First-principles data

Crystal & Case & Theory & Remark & Lattice thermal conductivity at 300 K with defect scattering from the mass difference only [W m-1 K-1] & Lattice thermal conductivity at 300 K with defect scattering from force-constant changes only [W m-1 K-1] \\
\hline
4H-carborundum & $\mathrm{Se_{C}}$ defect, 4H phase, 1×10^20 cm^-3 neutral defects on hexagonal C sites, average over crystal directions & HSE06 (partly with r²SCAN force constants) + T-matrix and Boltzmann transport & the same calculation in r2SCAN missed its lab check; from a small supercell, whose images affect the defect strongly & 202 & 288 \\